Fe on the Ge site in tetragonal germanium(IV) oxide (charge -1, spin 5/2, about D2h symmetry, nucleus: Ge with 6 O at 1.85 to 1.93 Å, 3.42 Å from the atom with the most spin, mean of 4 alike) was studied in r²SCAN on HSE06 geometries, where its quadrupole coupling eQVzz/h of ⁷³Ge equals 10.9 MHz and its net spin on the atom (in its Voronoi cell) equals 0.003 electrons.